Formula & System & Method & Remark & Result \\
\hline
gaseous CuC9H20N3 in the saturated vapor over solid Cu2(iPr-guan)2 & molecular lattice, space group C2221, primitive-cell Z = 2 & rev-vdW-DF2 & this method missed its lab check on differences between like compounds; melting and decomposition are ignored; this method overstates metal-organics' vapor pressures, on average over tenfold; this functional's sublimation energies depend on the pseudopotentials & mole fraction (at the temperature where the vapor pressure is 1 Torr) 4e-20 \\
gas-phase dipolar dissociation e⁻ + In(SiH$_3$) → In⁺ + SiH$_3$⁻ + e⁻ & - & PBE0-D3(BJ)//ωB97X-D3(BJ) & not checked against measurements & thermochemical threshold energy at 0 K 6.53 eV \\